Compound & Symmetry & Method & Result \\
\hline
BaGa2AlSi & Imm2 & r2SCAN & NN Ga–Si separation 2.57 Å; NN Al–Si separation 2.62 Å; dNN(Ga–Ga) 2.65 Å; NN Ba–Ga separation 3.41 Å \\
Sc4Ag3Ga2 & C2/m & r2SCAN & NN Ag–Ga separation 2.78 Å; NN Sc–Ag separation 2.88 Å; NN Sc–Ga separation 2.89 Å \\
KPbBrF2 & Cmcm & r2SCAN & NN Pb–F separation 2.36 Å; NN K–F separation 2.63 Å; NN K–Br separation 3.39 Å \\
KBH4 & R-3m & r2SCAN & NN B–H separation 1.22 Å; NN K–H separation 2.74 Å \\
MgAuAs & F-43m & r2SCAN & NN Au–As separation 2.69 Å; NN Mg–Au separation 2.69 Å \\
La2MgSb4 & P-4m2 & r2SCAN+rVV10 & NN Mg–Sb separation 2.85 Å; dNN(Sb–Sb) 3.06 Å; NN La–Sb separation 3.28 Å \\
TiIrPdCu & F-43m & r2SCAN & NN Ir–Cu separation 2.63 Å; NN Ti–Ir separation 2.63 Å; NN Ti–Pd separation 2.63 Å \\
Mg4Co7Sb6 & Im-3m & r2SCAN & NN Co–Sb separation 2.57 Å; NN Mg–Co separation 2.91 Å \\
Bi3CuO6 & P21 & r2SCAN+U & NN Cu–O separation 1.94 Å; NN Bi–O separation 2.14 Å \\
Zn2(BO3)Br & R-3c & r2SCAN & NN B–O separation 1.37 Å; NN Zn–O separation 1.94 Å; NN Zn–Br separation 2.42 Å \\
HfCu4Al8 & I4/mmm & r2SCAN & dNN(Cu–Cu) 2.51 Å; NN Cu–Al separation 2.52 Å; NN Hf–Al separation 2.98 Å \\
LaSbTe & Pnma & r2SCAN+rVV10 & dNN(Sb–Sb) 2.90 Å; NN La–Te separation 3.29 Å \\
Ba2SrZn2Ga2 & R-3m & r2SCAN+rVV10 & NN Zn–Ga separation 2.64 Å; NN Sr–Zn separation 3.31 Å; NN Ba–Ga separation 3.40 Å \\
CaBi & C2/m & r2SCAN+rVV10 & dNN(Bi–Bi) 3.17 Å; NN Ca–Bi separation 3.22 Å \\
ScAl8 & I4/mmm & r2SCAN & dNN(Al–Al) 2.80 Å; NN Sc–Al separation 2.90 Å \\
Sr2Pd3Ge5 & Ibam & r2SCAN & NN Pd–Ge separation 2.51 Å; NN Sr–Ge separation 3.18 Å \\
CsLi2OsCl8 & P-1 & r2SCAN+rVV10 & NN Li–Cl separation 2.25 Å; NN Os–Cl separation 2.28 Å; NN Cs–Cl separation 3.55 Å \\
W4Ni2C & Fd-3m & r2SCAN & NN W–C separation 2.12 Å; NN W–Ni separation 2.43 Å \\
CsMnPuF6 & P312 & r2SCAN+U & NN Mn–F separation 2.13 Å; NN Pu–F separation 2.29 Å; NN Cs–F separation 3.04 Å \\
Sc2AgSi3 & Fmmm & r2SCAN & dNN(Si–Si) 2.29 Å; NN Ag–Si separation 2.36 Å; NN Sc–Si separation 2.91 Å; NN Sc–Ag separation 2.99 Å \\
Cs3TlCr2Br9 & P-3m1 & r2SCAN+U+rVV10 & NN Cr–Br separation 2.53 Å; NN Tl–Br separation 3.04 Å; NN Cs–Br separation 3.79 Å \\
TlGeICl2 & Cm & r2SCAN+rVV10 & NN Ge–Cl separation 2.36 Å; NN Ge–I separation 2.85 Å; NN Tl–Cl separation 3.30 Å \\
Pt6ZnGa8 & R-3 & r2SCAN & NN Pt–Ga separation 2.50 Å; NN Pt–Zn separation 2.63 Å \\
V8Ga2P & C2/m & r2SCAN & dNN(V–V) 2.43 Å; NN V–P separation 2.45 Å; NN V–Ga separation 2.53 Å \\